First-principles data

| Crystal | Symmetry | Theory | Am spin moment magnitude (with SOC) [μ_B] |
|---|---|---|---|
| AmMg3P3 | No. 194 | r2SCAN | 5.83 |